near-interface Ge vacancy in GeO₂/Ge(001), d = 7.9 Å into Ge from interface 1, 4 bonded Ge neighbours
functional: HISS
remark: one site in one model; one charge is only metastable; not converged with the cell's size; the same calculation in HSE06 missed its lab check
E(+1/0) − E_V, with E_V of Ge: -0.12 eV